First-principles data

* scandium-doped HfO₂ in the polar Pca2_1 phase, Sc on 6.25% of cation sites with compensating V_O on 1.56% of O sites, stress-free, one quasi-random Hf30Sc2O63 cell, single domain, axis 1 the long one and 3 along the polarization as counted from fluorite: DFT (PBEsol) (remark: not checked against measurements) piezoelectric constant d33 -1.8 pm/V, piezoelectric constant d31 -2.3 pm/V, piezoelectric constant d32 -1.9 pm/V, piezoelectric constant d15 -2.3 pm/V, piezoelectric constant d24 7.7 pm/V, piezoelectric constant d33,f of a clamped film (along c) -3.10 pm/V
* fourth transition state in the aqueous cleavage of the Ti-O bond of Ti(OH)3-OTi(OH)3 (a cluster model of TiO2) by H2PO4⁻, 3 further explicit waters, etchant at 1 mol/L, a path on which the metal first binds the new group; at this point: Ti-O breaks: B3LYP-D4/C-PCM Ti-O distance (bond to the leaving group) 2.151 Å, magnitude of the imaginary frequency 99 cm-1
* gaseous Pd(allyl)⁺, singlet, cation of: (allyl)palladium: ωB97X-D3(BJ) shortest Pd-C distance (center to ligand) 2.111 Å, longest Pd-C distance (center to ligand) 2.136 Å
* gas-phase reaction WOI3 → WOI2 + I: a collision-limit estimate on PBE0-D3(BJ) with Lindemann falloff (remark: not checked against measurements) log10 of an upper bound on the rate constant in s⁻¹ (300 °C, in 100 Pa of N2) -6.9
* amorphous HfO₂ with 6.7 OH/nm², reaction Hf(NMe2)4 → HfC8H24N4(H)* (in which the surface's O-H bond parts, with what it took from the surface in brackets; Hf(NMe2)4 = tetrakis(dimethylamido)hafnium) at a full inhibitor layer of ethanol (bound by EtOH + OH* → C2H5O* + H2O; 5.9 per nm²), less one molecule per cell,, 1.19 nm² cell: rev-vdW-DF2//r²SCAN+rVV10 (remark: not checked against measurements; one patch of a glass that a learned potential made) transition-state energy (relative to the separated reactants) 0.02 eV, activation barrier (from the adsorbed state) 0.71 eV, shift of the transition-state energy by the inhibitor (inhibited less uninhibited surface, each at its best site) 1.89 eV
* 3C-SiC, point defect Se_C, charge +1, 1 unpaired electron, no free-carrier scattering, 1e20 defects/cm³: PBEsol (partly with r²SCAN force constants) + T-matrix and Boltzmann transport (remark: the same calculation in r2SCAN missed its lab check on dopants that give free carriers; leaves out scattering by the defect's spin or reorientation) mean phonon-defect scattering rate from the mass change alone (2 THz) 0.51 ns⁻¹, mean phonon-defect scattering rate from the mass change alone (3 THz) 3.6 ns⁻¹, mean phonon-defect scattering rate from the mass change alone (4 THz) 20 ns⁻¹, mean phonon-defect scattering rate from the mass change alone (6 THz) 260 ns⁻¹, mean phonon-defect scattering rate from the mass change alone (8 THz) 89 ns⁻¹, mean phonon-defect scattering rate from the mass change alone (12 THz) 70 ns⁻¹
* TS1 for Ga–As cleavage by HBr in the GaAs cluster model GaCl₂(H₂O)-AsH₂ in aqueous solution, 3 further explicit waters, etchant at 1 mol/L, its parts already together, a path on which the metal first binds the new group; at this point: H transfer: ωB97M-V/SMD//B3LYP-D4 Ga-As Wiberg bond order (bond to the leaving group) 0.84, intrinsic atomic orbital charge on the central Ga 0.83 e, intrinsic atomic orbital charge on the leaving As 0.16 e
* alpha-quartz SiO₂ in P3₂21, #154, B_Si-N_O pair, charge 0, spin 1, about C1 symmetry, nucleus: O with 2 Si at 1.59 to 1.62 Å, 2.73 Å from the atom with the most spin: r²SCAN on HSE06 geometries (remark: the ground state is unsure; HSE06, which gave the structure, may spread the hole too far; in a test radical the isotropic part was over 25% off the all-electron value) isotropic ¹⁷O hyperfine coupling a -1.33 MHz, axial ¹⁷O hyperfine coupling b (A∥ = a + 2b) -2.80 MHz